When brittle cleavage along a (0001) sheet of Bi solutes occupying Co lattice sites in hexagonal cobalt metal in P6_3/mmc, #194 (bismuth sheet concentration 4.78/nm², equivalent to 1 in every 4 primitive planar cells, neutral supercell, split at an interlayer distance of 1.98 Å) is calculated with PBEsol, the cohesive stress at a rigid separation of 2.2 Å is 3.86 GPa.

We ran HSE06 on the H interstitial at the SiO2/Si0.75Ge0.25(110) interface (Si0.75Ge0.25 strained to Si) (0.2 Å from interface 1 inside Si0.75Ge0.25, charge-dependent bonding: 1 Si at +1, 1 Si at -1) (remark: one site in one model; one charge is only metastable; its rebonding leaves an atom further out short of a bond; this method missed its lab check) and found that its energy of the +1/0 transition level relative to the valence-band edge of Si0.75Ge0.25 is 1.03 eV, its energy from the +1/0 defect transition level up to the Si0.75Ge0.25 CBM is -0.13 eV, its defect level (+1/0) above E_V of a-SiO2 is 4.84 eV and its trap level (+1/0) below E_C of a-SiO2 is 2.63 eV.